1. ordered Mg0.5Zn0.5O in Pmmn, #59: GGA-PBEsol calculated band gap 2.32 eV; vs measured: Mg0.5Zn0.5O (alloy): band gap = 4.5 eV (film)
2. NpFe2Si2 in I4/mmm, +4.5% biaxial strain in the (001) plane: LDA (VWN) calculated band gap 0.00 eV
3. AgPdK5O2 in P4/mmm, #123, -1% uniaxial strain along [001]: GGA-PBEsol calculated band gap 0.00 eV
4. Cl in Pbca, #61, at 6 GPa: HSE06+D3 calculated band gap 3.47 eV
5. Zr2Sn3SSe9 in P3m1, #156: HSE calculated band gap 0.93 eV
6. ordered LiCNSe0.5S0.5 in P1, #1: HSE calculated band gap 5.30 eV
7. C7H9NO2S in P1, -0.75% biaxial strain in the (100) plane: revM11 calculated band gap 10.41 eV
8. WMoZrO8 in Cm, #8, +1.5% uniaxial strain along [010]: HSE calculated band gap 4.20 eV